First-principles data

Compound, System, Method, Remark, Result
elementary step HCHO* → HCO* + H* on the Rh(111) surface precovered by 2.5 Me-amd nm⁻², "1.57 nm² cell, Me-amd: N,N'-dimethylacetamidinate", r²SCAN+rVV10//rev-vdW-DF2, not checked against measurements; the slab's lower magnetic state isn't used, reaction energy for separately adsorbed reactants and products -0.61 eV
Ru(10-10) + 9.8 O nm⁻² (terrace), "etch step *RuO + *O → RuO2(g) (the Ru is an adatom, and takes O from the terrace), surface unit cell of 0.92 nm²", RPBE//r²SCAN+rVV10, not checked against measurements; a structure isn't fully relaxed; another form of the site takes a further ligand with no barrier; its electronic state is in doubt; r2SCAN+rVV10's magnetism here may be an artefact; the open-shell product is less sure, ΔE_rxn (to separated products) 0.87 eV
elementary step AlClI3* + * → AlI3* + Cl* on NiAl(100) with Al termination, -, rev-vdW-DF2, this method puts whole depositions too far uphill; an adsorbate has partly split, reaction energy for separately adsorbed reactants and products 0.06 eV
the reaction Si2H6* → SiH3SiH2* + H* on Co/Si-terminated CoSi(100) precovered with 8.5 Cl per nm², 1.17 nm² cell, RPBE//rev-vdW-DF2, "not checked against measurements; the surface itself rearranges; it may split as it lands; the layer rearranges into a higher form than its reference, and a lower one may exist", reaction energy for separately adsorbed reactants and products 2.06 eV
otherwise Cl-terminated Si(001)-(2×1), "reaction I* + H* → HI(g) (recombinative desorption) at the two atoms of one dimer (Ge-I and Ge-H), 2.36 nm² surface cell", r²SCAN+rVV10, not checked against measurements, reaction energy ΔE with the products at infinite separation 2.38 eV; surface reaction energy before desorption of the gaseous product 1.62 eV; energy cost of releasing the product molecule from the surface into the gas phase 0.76 eV
reaction Al(EtCp)Cl* → AlCl* + (EtCp)* on Al/Ru-terminated RuAl(110), -, optB88-vdW//rev-vdW-DF2, "this method puts whole depositions too far uphill; an adsorbate's ring lies on the surface, and has nearly left its metal", reaction energy for separately adsorbed reactants and products -0.24 eV
"loss of one H atom from adsorbed CH3CH(CH3)NCHCNC(CH3)CH3 to the Co/Si-terminated CoSi2(110) surface, leaving CH3CH(CH2)NCHCNC(CH3)CH3* and H*", -, r²SCAN+rVV10//rev-vdW-DF2, not checked against measurements, reaction energy for separately adsorbed reactants and products 0.03 eV
reaction AlH2(dmap)* → AlH(dmap)* + H* on Al/Cu-terminated θ-CuAl2(101), dmap: 1-dimethylamino-2-propoxide, r²SCAN+rVV10//rev-vdW-DF2, this method puts whole depositions too far uphill; a bond is so stretched that an adsorbate may be little more than its pieces, reaction energy for separately adsorbed reactants and products -0.36 eV
the reaction SiI2OCH3* → SiIOCH3* + I* on Si-terminated HfSi(210) (axes b < c < a), -, rev-vdW-DF2, not checked against measurements, reaction energy for separately adsorbed reactants and products -0.25 eV
reaction Ir(MeCp)* + O* → Ir(cyclo[C(CH2)CHCHCHCH])* + OH* on Ir(100), -, r²SCAN+rVV10//rev-vdW-DF2, "this method puts whole depositions too far uphill; an adsorbate's ring lies on the surface, and has nearly left its metal", reaction energy for separately adsorbed reactants and products -0.68 eV
amorphous Si3N4 with 4.3 NH2 and 4.3 NH per nm², "etch step (*N)SiF3 + HF(g) + HF(g) → *NH + HF(g) + SiF4(g) (HF breaking the last Si-N back bond, with a second HF as the proton's relay; once the site has reacted with 2 HF), initial Si site coordination: 3 F at 1.58/1.58/1.58 Å + 1 N at 1.67 Å, A_cell = 1.16 nm²", r²SCAN+rVV10, "not checked against measurements; its edge-sharing tetrahedra may be unusually reactive; one patch of a glass that a learned potential made; one site of one small amorphous model; the surface is metastable, as it has a lower form", "E_rxn, isolated reactants to isolated products -0.17 eV; energy change from the separated reactants to the products as adsorbed, desorption not included -1.24 eV; total desorption energy of both gaseous products 1.07 eV"
Langmuir–Hinshelwood step H2* + I* → HI* + H* on I-precovered (6.0 I per nm²) Al/Sc-terminated Al3Sc(111), 1.16 nm² surface supercell, RPBE//rev-vdW-DF2, not checked against measurements, reaction energy for separately adsorbed reactants and products 0.26 eV
the reaction SiFI2* → SiFI* + I* on Si/Ti-terminated Ti5Si3(0001), -, optB88-vdW//rev-vdW-DF2, not checked against measurements; the program warned about an electronic state, reaction energy for separately adsorbed reactants and products -1.42 eV
the reaction H2* → 2 H* on Al/Cu-terminated η2-CuAl(001) (axes b < c < a), -, optB88-vdW//rev-vdW-DF2, not checked against measurements, reaction energy for separately adsorbed reactants and products -0.46 eV
Mo(NH2)I4(ad) → Mo(NH)I4(ad) + H(ad) on β-Mo2N(001) (Mo/N-terminated), -, r²SCAN+rVV10//rev-vdW-DF2, "this method puts whole depositions too far uphill; close to its periodic image, so may depend on the cell's size; a pose with a barely broken bond is lower", reaction energy for separately adsorbed reactants and products 0.37 eV
elementary step SiF3N(CH3)2* + * → SiF2N(CH3)2* + F* on Mo5Si3(110) with Si termination, -, r²SCAN+rVV10//rev-vdW-DF2, not checked against measurements, reaction energy for separately adsorbed reactants and products -0.62 eV